First-principles data

O interstitial at the 180° ferroelectric domain wall on (100) in Pca2₁-Hf0.5Zr0.5O2, with the tetragonal pattern reversed and the polar layers in register, cations ordered in planes that alternate along c, charge -2, defect at (0, 0, 0.5) of the non-polar parent's cell, one defect per 51 Å² of wall by LDA on r2SCAN+rVV10 geometries (remark: not checked against measurements; the extra O can hold its layer partly reversed; the wall slides freely from some places; uncorrected for its images' field, which can attract the wall) → defect–wall interaction energy, with attraction counted as positive 0.391 eV
Fe on the Hf sublattice at the 180° domain boundary on (010) in polar orthorhombic Hf0.5Zr0.5O2 (Pca2_1, No. 29), with the tetragonal pattern reversed and the polar layers in register, which is locally Pbca, cations ordered in planes that alternate along c, charge -1, defect at (0, 0, 0) of the non-polar parent's cell, one defect per 53 Å² of wall by PBEsol on r2SCAN+rVV10 geometries (remark: not checked against measurements; uncorrected for its images' field, which can attract the wall) → defect–wall interaction energy, with attraction counted as positive 0.003 eV, magnitude of ΔE between the domains on either side of the wall 0.000 eV